DFT results

amorphous SiO2 surface with 4.1 OH groups per nm² after tetrakis(dimethylamido)molybdenum reacts with O-H* to form O-Mo(NMe2)3* and release dimethylamine, reaction Mo(NMe2)3* + H2 → MoH(NMe2)2* + HNMe2, 1.45 nm² cell, gas at 10 Pa
functional: transition-state theory on r2SCAN+rVV10
remark: not checked against measurements; a structure isn't fully relaxed; one patch of a glass that a learned potential made; the adsorbed molecule has a nearly broken bond; the slab has a lower form
log₁₀ of the net reaction rate per surface site (s⁻¹) at 150 °C, side reactions ignored: -7.8
log₁₀ of the net reaction rate per surface site (s⁻¹) at 250 °C, side reactions ignored: -5.7
log₁₀ of the net reaction rate per surface site (s⁻¹) at 350 °C, side reactions ignored: -4.3
log₁₀ of the net reaction rate per surface site (s⁻¹) at 450 °C, side reactions ignored: -3.3